Simulation summary

Compound	Space group	Case	Method	Remark	Result	experiment
CdIn<sub>2</sub>Se<sub>4</sub>	I-42m, tetragonal	-1.2% biaxial strain parallel to (001)	HSE06@PBE	-	calculated smallest valence-to-conduction band gap at the same k-point 1.494 eV	unstrained CdIn2Se4 (β): smallest direct gap 1.49 eV (300 K, unpolarized, absorption)
O<sub>3</sub>SrZr	Pnma, orthorhombic	uniaxially strained by +0.75% along [010]	PET-OMat-S+D3(BJ) (machine-learned potential)	-	strain energy E<sub>s</sub> 0.561 meV atom⁻¹; axial stress under uniaxial loading (tensile positive) 1.703 GPa	-
AgLiNbO<sub>6</sub>Ta	R3, rhombohedral	-	SevenNet-l3i5+D3(BJ) (machine-learned potential)	-	bulk modulus B 85 GPa	-
BiFe<sub>2</sub>O<sub>6</sub>Sb	Cm, monoclinic	-	GGA-PBE	-	atomic volume 14.4 A^3/atom	-
HfSnSe4	-	sheet, -1% uniaxial strain along a shortest lattice vector	GGA-PBE	-	calculated electronic band gap 0.00 eV	-
Ag7In5	Imm2	+1.6% uniaxial strain along [100]	GGA-PBEsol	doubtful	strain energy E<sub>s</sub> 0.973 meV atom⁻¹	-
Mo5B6	Cmmm	+3% biaxial strain in the (001) plane, other dimensions held	r²SCAN	doubtful: the average over energy may be far from the value at the Fermi level itself, and can even change the other way	density of states N(E) averaged over approximately E<sub>F</sub> ± 0.4 eV 0.399 states/eV per atom	-
CdGe<sub>4</sub>Ni<sub>3</sub>O<sub>8</sub>	Pm, monoclinic	-	HSE	not the ground state	largest atomic spin magnetic moment 1.688 μB	-